Computed values

compound; space group; functional; smallest commensurate supercell area on MgO(001) with strain ≤ 2% [Å²]; lattice mismatch strain with the MgO(001) substrate at the best simple match [%]
WFeB; Pnma; r²SCAN; 97; 5.5